Simulation summary

| compound | functional | remark | log10[k∞(200 °C)/s⁻¹] | log10[k∞(300 °C)/s⁻¹] | log10[k∞(400 °C)/s⁻¹] |
|---|---|---|---|---|---|
| the gas-phase reaction GaMe2(NiPr2) → GaHMe2 + iPrN=CMe2 | transition-state theory on ωB97M-V//PBE0-D3(BJ) | not checked against measurements | -2.2 | 0.5 | 2.5 |